ZrO2(-111) (monoclinic, hydroxylated, bridging OH at 4.5 nm⁻²), surface Zr atom (bonded to 6 O, and to N of the adsorbate; 1.5 Å below the adsorbate-free surface's top heavy atom; one of 2 alike) beside the adsorbed product of the step O-Zr(NMe2)3* + O3 → O-Zr(NMe2)2(NMeCH2-OOOH)* (earlier: Zr(NMe2)4 binds at O-H and loses NMe2 as HNMe2), areal coverage of 0.75 per square nanometer; HSE06 ΔSCF on r2SCAN+rVV10 geometries (remark: its lab check passed, but had no case like this; its calibration, in a metal, may not carry over; the product may have lower forms; less sure for a transition metal in a compound); Zr 3d5/2 XPS peak position on a binding-energy scale zeroed at the adsorbate-free surface's vacuum level and calibrated with one measured line: 186.08 eV